Computed values

Sn2SiGe3 [P3m1] by r2SCAN → density of states within about 0.2 eV of the Fermi level 0.029 states/eV per atom
K3RbSeTe4 [Imm2] by LDA (remark: doubtful) → hole mass (harmonic mean over directions) 4.169 m_e
ScYSi2O7 [C2/m], C2 configuration, 67% heteroatomic pairs by PBEsol (remark: doubtful) → hole mass (harmonic mean over directions) 2.796 m_e
Mg2LaTe3F [P-6m2] by PBE (remark: doubtful: it includes the strain energy of another functional's geometry) → formation energy -1.64 eV per atom
CoGa [Pm-3m], on the lattice of RuGa by PBEsol → net magnetic moment 0.12 μB per atom
AlNiLi2O4 [C2/m], (001) in-plane biaxial strain of -0.75% by PBE → net magnetic moment 0.12 μB per atom
AlInO3 [R3c], (0001) in-plane biaxial strain of +1% by LDA → volume 10.1 Å³ per atom
GdNaSSe [R3m], +3% (0001) biaxial strain, out-of-plane dimension fixed by PBEsol → mean distance to the nearest neighbour 2.880 Å, shortest distance from Na to its first shell of neighbours 3.035 Å, longest distance from Na to its first shell of neighbours 3.050 Å
Ga4TeSe2S [P3m1] by PBE+D3(BJ) → bulk modulus 31 GPa
ordered Ge0.375Si0.625 [P3m1], +1.12% [1-100]/[0001] shear strain by PBE0 → calculated smallest direct gap 2.028 eV
Sn2Au [Fm-3m] by PBEsol → density 9.689 g/cm³, mean distance to the nearest neighbour 2.892 Å, lattice constant a 6.678 Å, mean distance from the Au site to its 8 nearest neighbours 2.892 Å [experiment: Sn2Au (ε, orthorhombic, Pbca): density = 10.07 g/cm³]
ordered CsCl0.5Br0.5 [P4/mmm], +3% (001) biaxial strain, out-of-plane dimension fixed by r2SCAN → mean electron effective mass 0.35 electron masses